Computed values

| Formula | Space group | System | Functional | Remark | net spin moment [μ_B/atom] | observed |
|---|---|---|---|---|---|---|
| La6IrO12 | R-3 | +2.4% uniaxial strain along [0001] | LDA+SOC | - | 0.13 | - |
| VWSe2Te2 | P3m1 | - | r2SCAN | - | 0.16 | - |
| ZnCrF6 | R-3 | - | MVS | - | 0.25 | - |
| Pd<sub>5</sub>Co | P-62m | - | SCAN+rVV10 | - | 0.66 | - |
| Pt<sub>4</sub>VMnHf<sub>2</sub> | Cmmm | on the lattice of Mo2MnVPt4 | r2SCAN | - | 0.70 | - |
| SnNi<sub>3</sub> | Pm-3m | on the lattice of Ni3Ga | PBEsol | - | 0.00 | - |
| FeBiO<sub>3</sub> | Pm | - | HSEsol | not the ground state | 1.00 | FeBiO3 (perovskite): saturation moment per atom 0.01 μB (in a saturating field, 5 K, weak ferromagnetism of canted antiferromagnet, epitaxial film, SQUID magnetometry) |
| CaRh2O6 | P-31m | - | LDA | - | 0.18 | - |
| SnCoCl<sub>5</sub>F | P1 | at 1 GPa | r2SCAN | - | 0.38 | - |
| NdSF | Cmme | - | r2SCAN | - | 0.00 | - |
| Fe<sub>6</sub>BSiGe | P-6 | - | HISS | - | 1.68 | - |
| MnNa<sub>3</sub>H<sub>6</sub> | R-3 | -3.6% biaxial strain in the (11-20) plane | TASK | - | 0.40 | - |
| ordered YFe<sub>2</sub>Sn<sub>0.5</sub>Si<sub>1.5</sub> | Amm2 | - | HSE06 | - | 1.13 | - |
| Pt<sub>2</sub>Ni | I4/mmm | - | HSEsol | - | 0.58 | - |
| NiCoZrSi<sub>2</sub> | I-4m2 | -1% uniaxial strain along [001] | r2SCAN | - | 0.27 | - |
| L21 Co<sub>2</sub>MnSi | - | +0.5% biaxial strain in the (001) plane | HSE06 | - | 1.27 | unstrained Co2MnSi (Fm-3m): saturation moment per atom 1.27 μB (ground state) |